DFT results

Task: estimate the transition-state theory on ωB97M(2)//PBE0-D3(BJ) result for the gas-phase reaction PH2(iBu) → PH3 + Me2C=CH2 (remark: not checked against measurements).
Answer: log10 of the high-pressure-limit rate constant in s⁻¹ at 200 °C -19.4, log10 of the high-pressure-limit rate constant in s⁻¹ at 300 °C -13.6 and log10 of the high-pressure-limit rate constant in s⁻¹ at 400 °C -9.5

Q: What does transition-state theory on r²SCAN-D4//PBE0-D3(BJ) give for the gas-phase reaction ZnMe(OiPr) → ZnHMe + Me2CO (remark: not checked against measurements)?
A: The log10 of the high-pressure-limit rate constant in s⁻¹ at 200 °C is -0.5, the log10 of the high-pressure-limit rate constant in s⁻¹ at 300 °C is 1.9 and the log10 of the high-pressure-limit rate constant in s⁻¹ at 400 °C is 3.6.

Q: What does transition-state theory on PBE0-D3(BJ) give for the gas-phase reaction Cd(OEt)2 → Cd(OH)(OEt) + C2H4 (remark: not checked against measurements)?
A: The log10 of the high-pressure-limit rate constant in s⁻¹ at 200 °C is -11.8, the log10 of the high-pressure-limit rate constant in s⁻¹ at 300 °C is -7.3 and the log10 of the high-pressure-limit rate constant in s⁻¹ at 400 °C is -4.1.

Task: estimate the transition-state theory on r²SCAN-D4//PBE0-D3(BJ) result for the gas-phase reaction Si(OMe)3(StBu) → Si(OMe)3(SH) + Me2C=CH2 (remark: not checked against measurements).
Answer: log10 of the high-pressure-limit rate constant in s⁻¹ at 200 °C -5.9, log10 of the high-pressure-limit rate constant in s⁻¹ at 300 °C -2.4 and log10 of the high-pressure-limit rate constant in s⁻¹ at 400 °C 0.1

Q: What does transition-state theory on CCSD(T)//PBE0-D3(BJ) give for the gas-phase reaction TaF4(NEt2) → TaF4(NHEt) + C2H4 (remark: not checked against measurements)?
A: The log10 of the high-pressure-limit rate constant in s⁻¹ at 200 °C is -18.4, the log10 of the high-pressure-limit rate constant in s⁻¹ at 300 °C is -12.7 and the log10 of the high-pressure-limit rate constant in s⁻¹ at 400 °C is -8.7.

Task: estimate the transition-state theory on ωB97M-V//PBE0-D3(BJ) result for the gas-phase reaction Al(iPr)3 → AlH(iPr)2 + propene (remark: not checked against measurements).
Answer: log10 of the high-pressure-limit rate constant in s⁻¹ at 200 °C -0.9, log10 of the high-pressure-limit rate constant in s⁻¹ at 300 °C 1.5 and log10 of the high-pressure-limit rate constant in s⁻¹ at 400 °C 3.2

Q: What does transition-state theory on r²SCAN-D4//PBE0-D3(BJ) give for the gas-phase reaction GeCl3(NiPr2) → GeCl3(NHiPr) + propene (remark: not checked against measurements)?
A: The log10 of the high-pressure-limit rate constant in s⁻¹ at 200 °C is -13.3, the log10 of the high-pressure-limit rate constant in s⁻¹ at 300 °C is -8.6 and the log10 of the high-pressure-limit rate constant in s⁻¹ at 400 °C is -5.3.

Q: What does transition-state theory on PBE0-D3(BJ) give for the gas-phase reaction ZnCl(NHEt) → ZnCl(NH2) + C2H4 (remark: not checked against measurements)?
A: The log10 of the high-pressure-limit rate constant in s⁻¹ at 200 °C is -15.6, the log10 of the high-pressure-limit rate constant in s⁻¹ at 300 °C is -10.5 and the log10 of the high-pressure-limit rate constant in s⁻¹ at 400 °C is -7.0.

Q: What does transition-state theory on ωB97M-V//PBE0-D3(BJ) give for the gas-phase reaction TaF4(NiPr2) → TaHF4 + iPrN=CMe2 (remark: not checked against measurements; the saddle lies below the separated products)?
A: The log10 of the high-pressure-limit rate constant in s⁻¹ at 200 °C is -5.7, the log10 of the high-pressure-limit rate constant in s⁻¹ at 300 °C is -2.4 and the log10 of the high-pressure-limit rate constant in s⁻¹ at 400 °C is -0.1.

Task: estimate the transition-state theory on r²SCAN-D4//PBE0-D3(BJ) result for the gas-phase reaction SiH2(NEt2)2 → SiH2(NHEt)(NEt2) + C2H4 (remark: not checked against measurements).
Answer: log10 of the high-pressure-limit rate constant in s⁻¹ at 200 °C -18.0, log10 of the high-pressure-limit rate constant in s⁻¹ at 300 °C -12.5 and log10 of the high-pressure-limit rate constant in s⁻¹ at 400 °C -8.7

Task: estimate the transition-state theory on CCSD(T)//ωB97M-V result for the gas-phase reaction BMe2(iBu) → BHMe2 + Me2C=CH2 (remark: not checked against measurements).
Answer: log10 of the high-pressure-limit rate constant in s⁻¹ at 200 °C -1.6, log10 of the high-pressure-limit rate constant in s⁻¹ at 300 °C 0.8 and log10 of the high-pressure-limit rate constant in s⁻¹ at 400 °C 2.6

Q: What does transition-state theory on CCSD(T)//PBE0-D3(BJ) give for the gas-phase reaction AsH2Me → AsH + CH4 (remark: not checked against measurements; the products need a change of spin)?
A: The log10 of the high-pressure-limit rate constant in s⁻¹ at 200 °C is -9.5, the log10 of the high-pressure-limit rate constant in s⁻¹ at 300 °C is -5.4 and the log10 of the high-pressure-limit rate constant in s⁻¹ at 400 °C is -2.6.

Task: estimate the transition-state theory on CCSD(T)//PBE0-D3(BJ) result for the gas-phase reaction Se(NMe2)2 → SeH(NMe2) + MeN=CH2 (remark: not checked against measurements).
Answer: log10 of the high-pressure-limit rate constant in s⁻¹ at 200 °C -7.4, log10 of the high-pressure-limit rate constant in s⁻¹ at 300 °C -3.7 and log10 of the high-pressure-limit rate constant in s⁻¹ at 400 °C -1.0

Q: What does transition-state theory on ωB97M-V//PBE0-D3(BJ) give for the gas-phase reaction SiF3(NiPr2) → SiF3(NHiPr) + propene (remark: not checked against measurements)?
A: The log10 of the high-pressure-limit rate constant in s⁻¹ at 200 °C is -18.9, the log10 of the high-pressure-limit rate constant in s⁻¹ at 300 °C is -13.2 and the log10 of the high-pressure-limit rate constant in s⁻¹ at 400 °C is -9.2.

Task: estimate the transition-state theory on PBE0-D3(BJ) result for the gas-phase reaction Ta(NtBu)(OtBu)3 → Ta(NtBu)(OH)(OtBu)2 + Me2C=CH2 (remark: not checked against measurements).
Answer: log10 of the high-pressure-limit rate constant in s⁻¹ at 200 °C -11.2, log10 of the high-pressure-limit rate constant in s⁻¹ at 300 °C -6.7 and log10 of the high-pressure-limit rate constant in s⁻¹ at 400 °C -3.5

Q: What does transition-state theory on PBE0-D3(BJ) give for the gas-phase reaction TaO(OiPr)3 → Ta(O)H(OiPr)2 + Me2CO (remark: not checked against measurements; the saddle lies below the separated products)?
A: The log10 of the high-pressure-limit rate constant in s⁻¹ at 200 °C is -6.9, the log10 of the high-pressure-limit rate constant in s⁻¹ at 300 °C is -3.2 and the log10 of the high-pressure-limit rate constant in s⁻¹ at 400 °C is -0.6.

Task: estimate the transition-state theory on PBE0-D3(BJ) result for the gas-phase reaction Mo(NtBu)2H(StBu) → Mo(NtBu)2 + tBuSH (remark: not checked against measurements; the saddle lies below the separated products; a ground state's spin is unsure; the products need a change of spin).
Answer: log10 of the high-pressure-limit rate constant in s⁻¹ at 200 °C -12.0, log10 of the high-pressure-limit rate constant in s⁻¹ at 300 °C -6.3 and log10 of the high-pressure-limit rate constant in s⁻¹ at 400 °C -2.3

Task: estimate the transition-state theory on ωB97M-V//PBE0-D3(BJ) result for the gas-phase reaction InEt → InH + C2H4 (remark: not checked against measurements).
Answer: log10 of the high-pressure-limit rate constant in s⁻¹ at 200 °C 0.9, log10 of the high-pressure-limit rate constant in s⁻¹ at 300 °C 3.0 and log10 of the high-pressure-limit rate constant in s⁻¹ at 400 °C 4.5

Q: What does transition-state theory on PBE0-D3(BJ) give for the gas-phase reaction SiH3(OtBu) → SiH3(OH) + Me2C=CH2 (remark: not checked against measurements)?
A: The log10 of the high-pressure-limit rate constant in s⁻¹ at 200 °C is -11.1, the log10 of the high-pressure-limit rate constant in s⁻¹ at 300 °C is -6.8 and the log10 of the high-pressure-limit rate constant in s⁻¹ at 400 °C is -3.7.

Q: What does transition-state theory on ωB97M(2)//PBE0-D3(BJ) give for the gas-phase reaction Zr(OtBu)4 → Zr(OH)(OtBu)3 + Me2C=CH2 (remark: not checked against measurements)?
A: The log10 of the high-pressure-limit rate constant in s⁻¹ at 200 °C is -15.6, the log10 of the high-pressure-limit rate constant in s⁻¹ at 300 °C is -10.7 and the log10 of the high-pressure-limit rate constant in s⁻¹ at 400 °C is -7.2.

Task: estimate the transition-state theory on ωB97M-V//PBE0-D3(BJ) result for the gas-phase reaction Ta(OMe)5 → TaH(OMe)4 + HCHO (remark: not checked against measurements; the saddle lies below the separated products).
Answer: log10 of the high-pressure-limit rate constant in s⁻¹ at 200 °C -8.8, log10 of the high-pressure-limit rate constant in s⁻¹ at 300 °C -4.9 and log10 of the high-pressure-limit rate constant in s⁻¹ at 400 °C -2.2

Task: estimate the transition-state theory on r²SCAN-D4//PBE0-D3(BJ) result for the gas-phase reaction Ge(vinyl)4 → GeH(vinyl)3 + C2H2 (remark: not checked against measurements; a lower saddle may have been missed).
Answer: log10 of the high-pressure-limit rate constant in s⁻¹ at 200 °C -23.9, log10 of the high-pressure-limit rate constant in s⁻¹ at 300 °C -17.3 and log10 of the high-pressure-limit rate constant in s⁻¹ at 400 °C -12.7

Task: estimate the transition-state theory on PBE0-D3(BJ) result for the gas-phase reaction Se(tBu)2 → SeH(tBu) + Me2C=CH2 (remark: not checked against measurements).
Answer: log10 of the high-pressure-limit rate constant in s⁻¹ at 200 °C -8.0, log10 of the high-pressure-limit rate constant in s⁻¹ at 300 °C -4.1 and log10 of the high-pressure-limit rate constant in s⁻¹ at 400 °C -1.3

Q: What does transition-state theory on CCSD(T)//PBE0-D3(BJ) give for the gas-phase reaction In(NEt2)3 → InH(NEt2)2 + EtN=CHMe (remark: not checked against measurements)?
A: The log10 of the high-pressure-limit rate constant in s⁻¹ at 200 °C is -3.5, the log10 of the high-pressure-limit rate constant in s⁻¹ at 300 °C is -0.6 and the log10 of the high-pressure-limit rate constant in s⁻¹ at 400 °C is 1.5.

Task: estimate the transition-state theory on ωB97M-V//PBE0-D3(BJ) result for the gas-phase reaction Ti(C5Me5)(OiPr)3 → Ti(C5Me5)(OH)(OiPr)2 + propene (remark: not checked against measurements).
Answer: log10 of the high-pressure-limit rate constant in s⁻¹ at 200 °C -14.9, log10 of the high-pressure-limit rate constant in s⁻¹ at 300 °C -9.9 and log10 of the high-pressure-limit rate constant in s⁻¹ at 400 °C -6.4

Task: estimate the transition-state theory on PBE0-D3(BJ) result for the gas-phase reaction ZnCl(NEt2) → ZnCl(NHEt) + C2H4 (remark: not checked against measurements).
Answer: log10 of the high-pressure-limit rate constant in s⁻¹ at 200 °C -15.9, log10 of the high-pressure-limit rate constant in s⁻¹ at 300 °C -10.7 and log10 of the high-pressure-limit rate constant in s⁻¹ at 400 °C -7.1

Task: estimate the transition-state theory on PBE0-D3(BJ) result for the gas-phase reaction HfCl3(OEt) → HfHCl3 + MeCHO (remark: not checked against measurements; the saddle lies below the separated products).
Answer: log10 of the high-pressure-limit rate constant in s⁻¹ at 200 °C -11.4, log10 of the high-pressure-limit rate constant in s⁻¹ at 300 °C -6.8 and log10 of the high-pressure-limit rate constant in s⁻¹ at 400 °C -3.7

Task: estimate the transition-state theory on PBE0-D3(BJ) result for the gas-phase reaction CoHBr → Co + HBr (remark: not checked against measurements; the saddle lies below the separated products).
Answer: log10 of the high-pressure-limit rate constant in s⁻¹ at 200 °C -9.1, log10 of the high-pressure-limit rate constant in s⁻¹ at 300 °C -5.2 and log10 of the high-pressure-limit rate constant in s⁻¹ at 400 °C -2.5

Q: What does transition-state theory on ωB97M(2)//PBE0-D3(BJ) give for the gas-phase reaction AsH2(NHtBu) → AsH2(NH2) + Me2C=CH2 (remark: not checked against measurements)?
A: The log10 of the high-pressure-limit rate constant in s⁻¹ at 200 °C is -18.3, the log10 of the high-pressure-limit rate constant in s⁻¹ at 300 °C is -12.7 and the log10 of the high-pressure-limit rate constant in s⁻¹ at 400 °C is -8.8.

Task: estimate the transition-state theory on r²SCAN-D4//PBE0-D3(BJ) result for the gas-phase reaction SiH2(NEt2)2 → Si(NEt2)2 + H2 (remark: not checked against measurements).
Answer: log10 of the high-pressure-limit rate constant in s⁻¹ at 200 °C -18.0, log10 of the high-pressure-limit rate constant in s⁻¹ at 300 °C -12.5 and log10 of the high-pressure-limit rate constant in s⁻¹ at 400 °C -8.7

Q: What does transition-state theory on PBE0-D3(BJ) give for the gas-phase reaction MoO(NMe2)4 → Mo(O)H(NMe2)3 + MeN=CH2 (remark: not checked against measurements)?
A: The log10 of the high-pressure-limit rate constant in s⁻¹ at 200 °C is -8.2, the log10 of the high-pressure-limit rate constant in s⁻¹ at 300 °C is -4.6 and the log10 of the high-pressure-limit rate constant in s⁻¹ at 400 °C is -2.0.

Task: estimate the transition-state theory on ωB97M(2)//PBE0-D3(BJ) result for the gas-phase reaction HfCp(OtBu)3 → HfCp(OH)(OtBu)2 + Me2C=CH2 (remark: not checked against measurements).
Answer: log10 of the high-pressure-limit rate constant in s⁻¹ at 200 °C -15.1, log10 of the high-pressure-limit rate constant in s⁻¹ at 300 °C -10.2 and log10 of the high-pressure-limit rate constant in s⁻¹ at 400 °C -6.8